DFT results

GGA-PBEsol run on MgZnO2 (magnesium zinc oxide) (space group No. 166), (11-20) surface, 6.0 Å thick layer finished: ionisation energy = 4.90 eV
GGA-PBE run on rhombohedral BaTiO3 (space group No. 160), Rb-for-Ba substitution (Rb_Ba), biaxial ε∥ = -1.6% on (0001), doping level 1/7 finished: substitutional energy = 4.52 eV